{"formula": "bare Ru(0001)", "case": "reaction [C5H6O2]H* + Hf(NMe2)4 → [C5H6O2]Hf(NMe2)3* + HNMe2 (Hf(NMe2)4 = tetrakis(dimethylamido)hafnium) at a full inhibitor layer of acetylacetone (enol) (bound by Hacac → C5H7O2* + ½ H2; 2.5 per nm²), less one molecule per cell,, 1.57 nm² cell, gas at 10 Pa", "xc": "transition-state theory on r2SCAN+rVV10", "remark": "not checked against measurements; a higher saddle may lie on the way; an unconfirmed saddle; with estimated vibrations", "Arrhenius activation energy of the reaction from the adsorbed state at 250 °C [eV]": 0.09, "log10 A (s⁻¹), reaction from the adsorbed state, 250 °C": 8.6, "log10 of the forward rate constant from the adsorbed state (s⁻¹) at 250 °C": 7.8, "base-10 logarithm of the reverse rate coefficient in s⁻¹ at 250 °C": 4.1, "log10 of the reaction probability per impingement at T = 250 °C": -2.3}
{"formula": "amorphous Si3N4 with 4.3 NH2 and 4.3 NH per nm²", "case": "reaction Ru(chd)(CO)3 → RuC9H8O3(NH2)* (in which the surface's Si-N bond parts, with what it took from the surface in brackets; Ru(chd)(CO)3 = tricarbonyl(1,3-cyclohexadiene)ruthenium) at a full inhibitor layer of acetic acid (bound by AcOH + NH2* → C2H3O2* + NH3; 4.3 per nm²), less one molecule per cell,, 1.16 nm² cell, gas at 10 Pa", "xc": "transition-state theory on optB88-vdW//r2SCAN+rVV10", "remark": "not checked against measurements; its edge-sharing tetrahedra may be unusually reactive; one patch of a glass that a learned potential made; the slab has a lower form; with estimated vibrations", "Arrhenius activation energy of the reaction from the adsorbed state at 250 °C [eV]": 1.45, "log10 of the forward rate constant from the adsorbed state (s⁻¹) at 250 °C": -3.1, "base-10 logarithm of the reverse rate coefficient in s⁻¹ at 250 °C": -1.2, "log10 of the gross forward rate per site in s⁻¹ at 250 °C, not corrected for the reverse reaction": -8.7}
{"formula": "clean TiN(100)", "case": "reaction Mo(NMe2)4 → C8H23MoN4* + H* (by C-H scission, on the surface's metal atoms; Mo(NMe2)4 = tetrakis(dimethylamido)molybdenum) at a full inhibitor layer of butanethiol (bound by BuSH → C4H9S* + ½ H2; 5.6 per nm²), A = 1.78 nm², P = 10 Pa", "xc": "transition-state theory on rev-vdW-DF2//r2SCAN+rVV10", "remark": "not checked against measurements; from a constrained structure, not a true saddle; its electronic state is in doubt; the reference layer relaxed to a lower form; with estimated vibrations", "Arrhenius activation energy of the reaction from the adsorbed state at 250 °C [eV]": 6.47, "log10 of the forward rate constant from the adsorbed state (s⁻¹) at 250 °C": -54.3, "log10 of the reaction probability per impingement at T = 250 °C": -68.6}
{"formula": "amorphous SiO2 with 4.1 OH per nm²", "case": "reaction C4H12NSi* + H2O → C4H13NOSi + H* at a full inhibitor layer of bis(dimethylamino)dimethylsilane (bound by SiMe2(NMe2)2 + H* → SiC4H12N* + C2H7N; 2.1 per nm²), 1.45 nm² cell, gas at 10 Pa", "xc": "transition-state theory on ωB97M-V//r2SCAN+rVV10", "remark": "r2SCAN+rVV10 missed its lab check on layers' densities and losses; one patch of a glass that a learned potential made; the slab has a lower form", "Arrhenius activation energy of the reaction from the adsorbed state at 250 °C [eV]": 1.56, "log10 of the forward rate constant from the adsorbed state (s⁻¹) at 250 °C": -2.7, "base-10 logarithm of the reverse rate coefficient in s⁻¹ at 250 °C": 1.1, "250 °C desorption rate constant of the gaseous product, as log10(k/s⁻¹)": 12.3, "log10 of the reaction probability per impingement at T = 250 °C": -14.9}
{"formula": "clean W(110)", "case": "reaction Ru(EtCp)2 → C14H17Ru* + H* (by C-H scission; Ru(EtCp)2 = bis(ethylcyclopentadienyl)ruthenium) at a full inhibitor layer of trimethoxy(propyl)silane (bound by Si(nPr)(OMe)3 → SiC5H13O2* + CH2O* + ½ H2; 2.0 per nm²), less one molecule per cell,, A = 1.48 nm², P = 10 Pa", "xc": "transition-state theory on rev-vdW-DF2//r2SCAN+rVV10", "remark": "not checked against measurements; the reference layer relaxed to a lower form; with estimated vibrations", "Arrhenius activation energy of the reaction from the adsorbed state at 250 °C [eV]": 0.29, "log10 of the forward rate constant from the adsorbed state (s⁻¹) at 250 °C": 10.3, "base-10 logarithm of the reverse rate coefficient in s⁻¹ at 250 °C": 4.1, "log10 of the reaction probability per impingement at T = 250 °C": 0.0}
{"formula": "amorphous Ta2O5 with 4.7 OH per nm²", "case": "reaction C2H3O2* + H2 → AcOH + H* at a full inhibitor layer of acetic acid (bound by AcOH + OH* → C2H3O2* + H2O; 3.9 per nm²), 1.27 nm² cell, gas at 10 Pa", "xc": "transition-state theory on ωB97M-V//r2SCAN+rVV10", "remark": "r2SCAN+rVV10 missed its lab check on layers' densities and losses; one patch of a glass that a learned potential made; the reference surface relaxed to a lower form; the slab has a lower form", "Arrhenius activation energy of the reaction from the adsorbed state at 250 °C [eV]": 0.95, "log10 of the forward rate constant from the adsorbed state (s⁻¹) at 250 °C": 0.6, "base-10 logarithm of the reverse rate coefficient in s⁻¹ at 250 °C": 12.6, "Arrhenius activation energy of the gaseous product's desorption step, 250 °C [eV]": 1.01, "250 °C desorption rate constant of the gaseous product, as log10(k/s⁻¹)": 8.1, "log10 of the reaction probability per impingement at T = 250 °C": -16.6}
{"formula": "amorphous Al2O3 surface bearing 7.2 OH groups per nm²", "case": "reaction MoCl5 → MoCl4* + Cl* at a full inhibitor layer of benzotriazole (bound by benzotriazole + OH* → C6H4N3* + H2O; 3.6 per nm²), less one molecule per cell,, A = 1.11 nm², P = 10 Pa", "xc": "transition-state theory on optB88-vdW//r2SCAN+rVV10", "remark": "not checked against measurements; an unconfirmed saddle; one patch of a glass that a learned potential made; the slab has a lower form; with estimated vibrations", "Arrhenius activation energy of the reaction from the adsorbed state at 400 °C [eV]": 1.05, "log10 of the forward rate constant from the adsorbed state (s⁻¹) at 400 °C": 5.3, "log10 of the gross forward rate per site in s⁻¹ at 400 °C, not corrected for the reverse reaction": 2.4}
{"formula": "Si(100)-(2×1), with one H on each dimer atom, carrying the product of Si-H* + MoCl5 → Si-MoCl4* + HCl", "case": "reaction MoCl4* + H2 → MoHCl3* + HCl, A = 1.18 nm², P = 10 Pa", "xc": "transition-state theory on rev-vdW-DF2//r2SCAN+rVV10", "remark": "not checked against measurements", "Arrhenius activation energy of the reaction from the adsorbed state at 250 °C [eV]": 0.83, "log10 of the forward rate constant from the adsorbed state (s⁻¹) at 250 °C": 1.2, "base-10 logarithm of the reverse rate coefficient in s⁻¹ at 250 °C": 10.9, "Arrhenius activation energy of the gaseous product's desorption step, 250 °C [eV]": 0.12, "250 °C desorption rate constant of the gaseous product, as log10(k/s⁻¹)": 12.7, "log10 of the reaction probability per impingement at T = 250 °C": -11.1}
{"formula": "amorphous WO3 with 4.1 OH per nm² (a model of tungsten's native oxide)", "case": "reaction Hf(NMe2)4 → HfC8H24N4(H2)* (in which the surface's O-H bond parts, with what it took from the surface in brackets; Hf(NMe2)4 = tetrakis(dimethylamido)hafnium) at a full inhibitor layer of (dimethylamino)trimethylsilane (bound by SiMe3(NMe2) + H* → SiC3H9* + C2H7N; 2.7 per nm²), less one molecule per cell,, 1.46 nm² cell, gas at 10 Pa", "xc": "transition-state theory on optB88-vdW//r2SCAN+rVV10", "remark": "not checked against measurements; an unconfirmed saddle; one patch of a glass that a learned potential made; with estimated vibrations", "Arrhenius activation energy of the reaction from the adsorbed state at 250 °C [eV]": 1.25, "log10 of the forward rate constant from the adsorbed state (s⁻¹) at 250 °C": -2.5, "base-10 logarithm of the reverse rate coefficient in s⁻¹ at 250 °C": 4.3, "log10 of the gross forward rate per site in s⁻¹ at 250 °C, not corrected for the reverse reaction": -8.6}
{"formula": "amorphous HfO2 with 6.7 OH per nm²", "case": "reaction O-H* + MoCl5 → O-MoCl4* + HCl at a full inhibitor layer of acetylacetone (enol) (bound by Hacac + OH* → C5H7O2* + H2O; 3.3 per nm²), less one molecule per cell,, 1.19 nm² cell, gas at 10 Pa", "xc": "transition-state theory on HSE06-D3(BJ)//r2SCAN+rVV10", "remark": "not checked against measurements; its electronic state is in doubt; one patch of a glass that a learned potential made; with estimated vibrations", "Arrhenius activation energy of the reaction from the adsorbed state at 400 °C [eV]": 0.11, "log10 of the forward rate constant from the adsorbed state (s⁻¹) at 400 °C": 11.3}
{"formula": "AlN(0001), with NH2 on three in four of the top Al atoms and NH3 on the rest", "case": "reaction N-H* + MoF6 → N-MoF5* + HF, 1.00 nm² cell, gas at 10 Pa", "xc": "transition-state theory on optB88-vdW//r2SCAN+rVV10", "remark": "r2SCAN+rVV10 missed its lab check on sticking probabilities; a lower path may exist; a proton moves first, over the path's highest saddle; includes a surface proton's move; other bonds change too; the polar slab has an unscreened field", "Arrhenius activation energy of the reaction from the adsorbed state at 250 °C [eV]": 0.39, "log10 of the forward rate constant from the adsorbed state (s⁻¹) at 250 °C": 9.7}
{"formula": "bare Pt(111)", "case": "reaction MoO2Cl2 → MoO2Cl* + Cl* at a full inhibitor layer of trimethoxy(propyl)silane (bound by Si(nPr)(OMe)3 → SiC6H15O3* + ½ H2; 1.8 per nm²), 1.67 nm² cell, gas at 10 Pa", "xc": "transition-state theory on rev-vdW-DF2//r2SCAN+rVV10", "remark": "not checked against measurements; from a constrained structure, not a true saddle; the top may be a constrained point on the way into the layer; with estimated vibrations", "Arrhenius activation energy of the reaction from the adsorbed state at 400 °C [eV]": 0.29, "log10 of the forward rate constant from the adsorbed state (s⁻¹) at 400 °C": 11.0, "base-10 logarithm of the reverse rate coefficient in s⁻¹ at 400 °C": 7.7, "log10 of the gross forward rate per site in s⁻¹ at 400 °C, not corrected for the reverse reaction": 0.9}